Calculated properties

DFT-PBEsol predicts that monoclinic O8ScTa2Y (space group P2, #3) has an absorption edge at α = 10 μm⁻¹ of 4.459 eV, a power reflection coefficient at 589 nm of 16.42 %, a n(589 nm) of 2.362, an imaginary refractive index (589 nm) of 0.000, a n(193 nm) of 2.050 and an imaginary refractive index (193 nm) of 1.485.
mBJ predicts that beta-cristobalite-type GeO2 (space group I-42d) has an absorption edge at α = 10 μm⁻¹ of 7.342 eV, a power reflection coefficient at 589 nm of 3.465 %, a n(589 nm) of 1.457, an imaginary refractive index (589 nm) of 0.000, a n(193 nm) of 1.623 and an imaginary refractive index (193 nm) of 0.000. When GeO2 (amorphous) is measured, the refractive index is 1.607 (at 589 nm).
DFT-HSE06 gives CsTlK2S2 (space group Pmn21) an absorption edge at α = 10 μm⁻¹ of 3.026 eV, a power reflection coefficient at 589 nm of 16.09 %, a n(589 nm) of 2.340, an imaginary refractive index (589 nm) of 0.000, a n(193 nm) of 1.293 and an imaginary refractive index (193 nm) of 1.212.
SG4 predicts that wurtzite AlN (space group P63mc) has an absorption edge at α = 10 μm⁻¹ of 5.414 eV, a power reflection coefficient at 589 nm of 14.59 %, a n(589 nm) of 2.236, an imaginary refractive index (589 nm) of 0.000, a n(193 nm) of 3.200 and an imaginary refractive index (193 nm) of 1.062. When AlN (P63mc) is measured, the refractive index is 2.15 (at 413.3 nm).
r2SCAN+rVV10 predicts that cubic Ca4FH7 (space group P-43m, #215) has an absorption edge at α = 10 μm⁻¹ of 4.215 eV, a power reflection coefficient at 589 nm of 10.22 %, a n(589 nm) of 1.937, an imaginary refractive index (589 nm) of 0.065, a n(193 nm) of 1.665 and an imaginary refractive index (193 nm) of 0.695.
DFT-PBEsol predicts that monoclinic AgAuCaS4Si (space group C2, #5) has an absorption edge at α = 10 μm⁻¹ of 2.487 eV, a power reflection coefficient at 589 nm of 27.73 %, a n(589 nm) of 3.222, an imaginary refractive index (589 nm) of 0.094, a n(193 nm) of 2.055 and an imaginary refractive index (193 nm) of 1.869.
DFT-PBEsol gives orthorhombic AgAuBa2Te6Y2 (space group Amm2, #38) an absorption edge at α = 10 μm⁻¹ of 2.075 eV, a power reflection coefficient at 589 nm of 37.50 %, a n(589 nm) of 4.097, an imaginary refractive index (589 nm) of 0.491, a n(193 nm) of 1.478 and an imaginary refractive index (193 nm) of 1.940.
DFT-r2SCAN predicts that monoclinic Cd8S6SeTe (space group Pm, #6) has an absorption edge at α = 10 μm⁻¹ of 2.931 eV, a power reflection coefficient at 589 nm of 20.40 %, a n(589 nm) of 2.626, an imaginary refractive index (589 nm) of 0.220, a n(193 nm) of 1.944 and an imaginary refractive index (193 nm) of 1.811.
DFT-HSE06 gives triclinic BiO12Sc2Y5 (space group P1, #1) an absorption edge at α = 10 μm⁻¹ of 5.048 eV, a power reflection coefficient at 589 nm of 11.59 %, a n(589 nm) of 2.032, an imaginary refractive index (589 nm) of 0.000, a n(193 nm) of 2.779 and an imaginary refractive index (193 nm) of 0.507.
DFT-PBEsol gives orthorhombic BiLi2NaO4 (space group Fmmm, #69) (remark: doubtful: it relaxed to a cell whose proportions differ from the given one's by over 8%) an absorption edge at α = 10 μm⁻¹ of 1.767 eV, a power reflection coefficient at 589 nm of 21.02 %, a n(589 nm) of 2.538, an imaginary refractive index (589 nm) of 0.580, a n(193 nm) of 1.729 and an imaginary refractive index (193 nm) of 1.212.
DFT-r2SCAN predicts that the neutral O self-interstitial in sodalite-type zinc oxide (supercell size: 24 atoms) has an absorption edge at α = 10 μm⁻¹ of 3.358 eV, a power reflection coefficient at 589 nm of 10.72 %, a n(589 nm) of 1.945, an imaginary refractive index (589 nm) of 0.203, a n(193 nm) of 1.806 and an imaginary refractive index (193 nm) of 0.340.
M06-HF predicts that orthorhombic bismuth metasilicate (space group Cmc2_1, #36) has an absorption edge at α = 10 μm⁻¹ of 11.58 eV, a power reflection coefficient at 589 nm of 7.070 %, a n(589 nm) of 1.724, an imaginary refractive index (589 nm) of 0.000, a n(193 nm) of 1.826 and an imaginary refractive index (193 nm) of 0.000.
DFT-r2SCAN predicts that tetragonal lutetium tantalate (LuTaO4) (space group I4_1/a, #88) has an absorption edge at α = 10 μm⁻¹ of 5.225 eV, a power reflection coefficient at 589 nm of 13.98 %, a n(589 nm) of 2.194, an imaginary refractive index (589 nm) of 0.000, a n(193 nm) of 2.377 and an imaginary refractive index (193 nm) of 0.815.